Crystal & Space group & Functional & Result \\
\hline
PdAu$_{2}$In$_{6}$ & Immm & DFT (r2SCAN) & single-crystal elastic constant C11 115 GPa; single-crystal elastic constant C12 63.1 GPa; single-crystal elastic constant C13 56.5 GPa; single-crystal elastic constant C22 107 GPa; single-crystal elastic constant C23 63.3 GPa; single-crystal elastic constant C33 115 GPa \\
MnFeCo$_{6}$ & Amm2 & DFT (r2SCAN) & single-crystal elastic constant C11 364 GPa; single-crystal elastic constant C12 149 GPa; single-crystal elastic constant C13 61.3 GPa; single-crystal elastic constant C22 279 GPa; single-crystal elastic constant C23 149 GPa; single-crystal elastic constant C33 358 GPa \\
Ba2GeO2S2 & P21/m & DFT (r2SCAN) & single-crystal elastic constant C11 75.1 GPa; single-crystal elastic constant C12 31.3 GPa; single-crystal elastic constant C13 26.7 GPa; single-crystal elastic constant C22 93.7 GPa; single-crystal elastic constant C23 22.8 GPa; single-crystal elastic constant C33 72.1 GPa \\
ScZr$_{2}$Al$_{3}$ & Imma & DFT (r2SCAN) & single-crystal elastic constant C11 160 GPa; single-crystal elastic constant C12 79.9 GPa; single-crystal elastic constant C13 58.6 GPa; single-crystal elastic constant C22 133 GPa; single-crystal elastic constant C23 79.4 GPa; single-crystal elastic constant C33 163 GPa \\
YCuZnP$_{2}$ & P3m1 & DFT (r2SCAN) & single-crystal elastic constant C11 199 GPa; single-crystal elastic constant C12 50.8 GPa; single-crystal elastic constant C13 51.0 GPa; single-crystal elastic constant C33 186 GPa; single-crystal elastic constant C44 35.1 GPa; single-crystal elastic constant C14 7.8 GPa \\
Mg3In & I4/mmm & DFT (r2SCAN) & single-crystal elastic constant C11 74.8 GPa; single-crystal elastic constant C12 28.3 GPa; single-crystal elastic constant C13 31.4 GPa; single-crystal elastic constant C33 65.8 GPa; single-crystal elastic constant C44 20.5 GPa; single-crystal elastic constant C66 22.7 GPa \\
WMo3 & Immm & DFT (r2SCAN) & single-crystal elastic constant C44 170 GPa; single-crystal elastic constant C55 117 GPa; single-crystal elastic constant C66 117 GPa \\
NiPt$_{2}$Cu & P4/mmm & DFT (r2SCAN) & single-crystal elastic constant C11 308 GPa; single-crystal elastic constant C12 184 GPa; single-crystal elastic constant C13 192 GPa; single-crystal elastic constant C33 261 GPa; single-crystal elastic constant C44 114 GPa; single-crystal elastic constant C66 102 GPa \\